Computed values

HSE06 hybrid DFT predicts that Eu3TaO6 (europium tantalum oxide) (R-3, no. 148) has a theoretical band gap in one spin channel of 5.89 eV.

HSE06+SOC predicts that Cu2TiTe3 (copper titanium telluride) (C2/m, no. 12) has a minimum electron effective mass m*e,min over all directions of 0.43 m_0, an electron effective mass along the heaviest direction of 4.9 m_0, an electron DOS effective mass of 1.8 m_0, an effective density of states in the conduction band at 300 K of 6.2e+19 cm^-3, a valence-band hole effective mass of 0.52 m_0 and a smallest principal hole effective mass of 0.26 m_0.

r²SCAN+rVV10 gives YbUTe4 (ytterbium uranium telluride) (Imm2, no. 44) a density of electronic states at εF of 0.88 per eV per atom.

HSE06 hybrid DFT predicts that ZnAl4S7 (Pmn21) has a theoretical bandgap of 4.19 eV.

r2SCAN meta-GGA gives Sc3Zr3PdTe2 (scandium zirconium palladium telluride) (P-62m, no. 189) a density of electronic states at εF of 0.70 per eV per atom.

r²SCAN+rVV10 predicts that C7H7AsO4 (P2_1/c, no. 14) has a ΔE_hull of 171 meV/atom, a cohesive energy (E_coh) of 4.94 eV/atom and a density of 2.04 g cm⁻³.

r2SCAN meta-GGA predicts that intermetallic SrY2Pd3 (P4/mmm, no. 123) has an optical absorption per unit volume of a small spherical particle in water between 400 and 700 nm of 32 μm²/μm³ and an optical absorption per unit volume of a small spherical particle in water between 700 and 1350 nm of 7.6 μm²/μm³.

r²SCAN+SOC predicts that C2H7AsO2 (C2/c) has a valence-band spin splitting of 0.00 meV, a spin-splitting parameter α of the valence band of 0.00 eV Å, an energy separation of the spin-split conduction bands of 0.00 meV and a SOC-induced spin-splitting parameter α (conduction band) of 0.00 eV Å.

r²SCAN+rVV10 gives CeS4SiTl (P-1, no. 2) a formation energy per atom of -1.37 eV/atom.

HSE06 hybrid DFT predicts that Li5Ni3Sn2O10 (lithium nickel tin oxide) (P-1, no. 2) has a theoretical bandgap of 1.38 eV.

r2SCAN meta-GGA gives intermetallic Hf2Co2Ga (Immm, no. 71) a CIELAB lightness L* of 77, an a* of 2, a yellowness (b*) of 3 and a C* value in CIELAB color space of 3.

r²SCAN+rVV10 predicts that intermetallic IrIn6Bi2 (Amm2, no. 38) has a CIELAB lightness L* of 86, an a* of 0.00, a yellowness (b*) of 1 and a C* value in CIELAB color space of 1.

r2SCAN meta-GGA predicts that SrNiIrGe2 (strontium nickel iridium germanide) (I-4m2, no. 119) has a 4p orbital population per Ge atom (occupied states) of 3.1 and an occupied Ge 4p band center relative to the Fermi level of -3.62 eV.

r2SCAN meta-GGA gives BaAuGa3 (I4mm) an average QTAIM atomic volume of Ba of 25.7 Å^3, an average QTAIM atomic volume of Au of 27.4 Å^3 and an average QTAIM atomic volume of Ga of 20.0 Å^3.

r2SCAN meta-GGA predicts that Ca5Pd2Si (calcium palladium silicide) (I4/mcm, no. 140) has a bulk modulus B0 of 42 GPa.

r2SCAN meta-GGA gives intermetallic Sc3NbCo4 (I4/mmm, no. 139) a shear modulus G of 74.5 GPa, a modulus of elasticity of 186 GPa, a Poisson's ratio σ of 0.25, a density of 6.31 g cm⁻³, a bulk modulus of 125 GPa and a Ranganathan–Ostoja-Starzewski anisotropy index of 0.02.